First-principles data

According to r²SCAN, Hf₂CN (space group I4₁/amd) has a ρ_calc of 13.20 g/cc, an energy above the lowest-energy combination of other phases of -13 meV atom⁻¹, an atomisation energy per atom of 7.85 eV atom⁻¹ and a total DOS at the Fermi energy of 0.20 per eV per atom.
According to r²SCAN, MnScGaS₄ (space group Pnma) has a ρ_calc of 3.43 g/cc, an energy above the lowest-energy combination of other phases of 22 meV atom⁻¹ and an atomisation energy per atom of 4.52 eV atom⁻¹.
At the r²SCAN level, Au4Al3 (space group I4/mmm) shows a ρ_calc of 12.49 g/cc, an energy above the lowest-energy combination of other phases of 21 meV atom⁻¹, an atomisation energy per atom of 3.85 eV atom⁻¹ and a total DOS at the Fermi energy of 0.14 per eV per atom.
According to r²SCAN+rVV10, YSi₃O (space group P3̄m1) has a ρ_calc of 3.44 g/cc, an energy above the lowest-energy combination of other phases of 22 meV atom⁻¹ and an atomisation energy per atom of 5.75 eV atom⁻¹.
According to r²SCAN+D4, Li₄Cu₂Te₃ (space group P3̄m1) has a ρ_calc of 4.77 g/cc and an energy above the lowest-energy combination of other phases of 79 meV atom⁻¹.
At the r²SCAN level, Zr₂RhIr₃Zn₂ (space group Pn3̄m) shows a ρ_calc of 13.23 g/cc, an energy above the lowest-energy combination of other phases of 2 meV atom⁻¹, an atomisation energy per atom of 5.89 eV atom⁻¹ and a total DOS at the Fermi energy of 0.10 per eV per atom.
At the r²SCAN level, ScHf₄NbTc₂O (space group P4/mmm) shows a ρ_calc of 11.33 g/cc, an energy above the lowest-energy combination of other phases of 72 meV atom⁻¹, an atomisation energy per atom of 6.60 eV atom⁻¹ and a total DOS at the Fermi energy of 0.75 per eV per atom.
According to r²SCAN, KNaZnIn₂O₅ (space group P3m1) has a ρ_calc of 5.54 g/cc, an energy above the lowest-energy combination of other phases of 14 meV atom⁻¹ and an atomisation energy per atom of 4.03 eV atom⁻¹.
According to r²SCAN, Dy₃Er₃Pb₂B₂ (space group Pmmm) has a ρ_calc of 9.51 g/cc, an energy above the lowest-energy combination of other phases of 46 meV atom⁻¹ and a total DOS at the Fermi energy of 0.25 per eV per atom.
According to r²SCAN+rVV10, Cs₂H (space group Pbcn) has a ρ_calc of 3.12 g/cc, an atomisation energy per atom of 1.40 eV atom⁻¹ and a total DOS at the Fermi energy of 0.398 per eV per atom.
At the r²SCAN level, LiSiC2 (space group I-4m2) shows a ρ_calc of 1.61 g/cc, an energy above the lowest-energy combination of other phases of 606 meV atom⁻¹ and an atomisation energy per atom of 4.96 eV atom⁻¹.
According to r²SCAN, KCo₂Te₂ (space group Cmmm) has a ρ_calc of 5.42 g/cc, an energy above the lowest-energy combination of other phases of 86 meV atom⁻¹ and an atomisation energy per atom of 3.34 eV atom⁻¹.